r2SCAN gives a (11-20) slab of Y<sub>2</sub>PtTe (around 12 Å in thickness, indices relative to the ordered structure's axes, outermost Pt exchanged for Pd) (remark: doubtful: the average over energy may be far from the value at the Fermi level itself, and can even change the other way) a near-Fermi-level density of states (DOS, window half-width ≈ 0.2 eV) of 0.337 states/eV per atom.

PBEsol gives the (001) surface of Ca2MnN3 (P-1) (11.5 Å film) a near-Fermi-level density of states (DOS, window half-width ≈ 0.2 eV) of 0.372 states/eV per atom, a DOS spin polarization near E<sub>F</sub> of 30.81 % and a largest atomic spin magnetic moment of 0.721 μB.

HSE06 gives Sc<sub>3</sub>Hf<sub>2</sub>NbN<sub>6</sub>(010) surface (C2/m) (9.4 Å thick) a near-Fermi-level density of states (DOS, window half-width ≈ 0.2 eV) of 0.459 states/eV per atom.

PBEsol gives Pt<sub>4</sub>Ni (I4/m) a near-Fermi-level density of states (DOS, window half-width ≈ 0.2 eV) of 1.773 states/eV per atom, a DOS spin polarization near E<sub>F</sub> of -19.71 % and a largest atomic spin magnetic moment of 0.576 μB.